Calculated properties

HSE06 run on Zr4N5 (C2/m, no. 12), (001) surface, t_film = 20.4 Å (remark: doubtful: it includes the strain energy of another functional's geometry) finished: surface energy = 1.35 J/m²